{"compound": "NbSSe", "space_group": "#160", "system": "2D form, 4 layers", "method": "MS2", "remark": "doubtful", "work function [eV]": 5.76}
{"compound": "CoAl3", "space_group": "P4/mmm", "system": "(110) surface, 5.8 Å film", "method": "PBEsol", "work function [eV]": 4.45}
{"compound": "(010)-oriented PtNiGe2 surface", "space_group": "#26", "system": "11.9 Å film", "method": "PW91", "work function [eV]": 4.54}
{"compound": "TaPbPCl", "space_group": "#156", "system": "2D form, 1 layer", "method": "rSCAN", "remark": "doubtful", "work function [eV]": 3.94}
{"compound": "Ti2CTe2", "space_group": "#139", "system": "2D form, 3 layers", "method": "LDA", "work function [eV]": 4.79}
{"compound": "BC15", "system": "sheet, middle pair", "method": "PBE", "remark": "doubtful", "work function [eV]": 5.08}
{"compound": "Nb3B2", "space_group": "P4/mbm", "system": "(100) surface, 12.4 Å film", "method": "r2SCAN+rVV10", "work function [eV]": 3.94, "expt.": "Nb3B2 (P4/mbm): work function = 3.3 eV (thermionic emission)"}
{"compound": "tantalum nickel selenide", "system": "2D form", "method": "PBE", "work function [eV]": 4.96}
{"compound": "(11-20)-oriented Si2CGe surface", "space_group": "#156", "system": "8.6 Å film", "method": "PBEsol", "work function [eV]": 4.37}
{"compound": "(10-10)-oriented hafnium monosilicide surface", "space_group": "#194", "system": "15.9 Å film", "method": "PBEsol", "work function [eV]": 4.55}
{"compound": "NbWMoS6", "space_group": "Cm", "system": "sheet, 2 layers", "method": "PBEsol", "work function [eV]": 6.00}
{"compound": "CoNiGe2", "space_group": "Pmc21", "system": "(010) surface, 6.0 Å film", "method": "PBE", "work function [eV]": 4.35}
{"compound": "lithium vanadium oxyfluoride", "system": "(100)-oriented film, about 9 Å thick (on the ordered crystal's own axes), with Ni for the outermost V", "method": "r²SCAN", "remark": "doubtful", "work function [eV]": 3.63}
{"compound": "(10-11)-oriented tantalum nitride surface", "space_group": "#189", "system": "4.9 Å film", "method": "PBE", "work function [eV]": 4.00, "expt.": "TaN (phase not stated): work function = 4.3 eV (film, approximate, gate metal)"}
{"compound": "Ru3Co4", "space_group": "C2/m", "system": "(100) surface, 8.2 Å film", "method": "r²SCAN", "work function [eV]": 4.83}
{"compound": "(001)-oriented AuCuAl2 surface", "space_group": "#11", "system": "6.3 Å film", "method": "PBEsol", "work function [eV]": 4.75}